Q: What does r2SCAN+rVV10 give for C17H13BF2N2O (P-1)?
A: The electron effective mass is 28.00 m0.

Q: What does r2SCAN+U give for FeBiSr$_{2}$O$_{6}$ (P2$_{1}$/c)?
A: The electron effective mass is 0.65 m0.

Q: What does r2SCAN+rVV10 give for SnKP (P6$_{3}$mc)?
A: The electron effective mass is 0.37 m0.

Task: estimate the r2SCAN+rVV10 result for VLi$_{3}$S$_{4}$ (P$\bar{4}$3m).
Answer: electron effective mass 2.60 m0

Q: What does DFT (r2SCAN) give for NaZn2(HPO4)(PO4) (P-1)?
A: The electron effective mass is 0.52 m0.

Q: What does DFT (r2SCAN) give for ZrScNaO$_{4}$ (Pmc2$_{1}$)?
A: The electron effective mass is 2.00 m0.

Q: What does r2SCAN+rVV10 give for C$_{13}$H$_{21}$NO$_{2}$ (P$\bar{1}$)?
A: The electron effective mass is 3.60 m0.

Task: estimate the r2SCAN+rVV10 result for C$_{22}$H$_{12}$N$_{6}$NiS$_{4}$ (P$\bar{1}$).
Answer: electron effective mass 3.50 m0

Task: estimate the DFT (r2SCAN) result for TlMoO$_{6}$P (Fddd).
Answer: electron effective mass 4.00 m0

Q: What does r2SCAN+rVV10 give for BiBa$_{6}$Sb$_{2}$P (P2$_{1}$/c)?
A: The electron effective mass is 0.29 m0.

Task: estimate the r2SCAN+U result for orthorhombic WO$_{2}$ (Pnma).
Answer: electron effective mass 2.70 m0

Task: estimate the r2SCAN+U result for VNb$_{4}$MgO$_{12}$ (P1).
Answer: electron effective mass 3.10 m0